Simulation summary

Task: estimate the DFT (r2SCAN) result for CdAl2SiAs4 in I-4.
Answer: average volume per atom 23 Å³ per atom

Q: What does r²SCAN+rVV10 give for Li3Ti5Co3Ni2Ge5 in C2?
A: The total magnetic moment per atom is 0.0 μB per atom.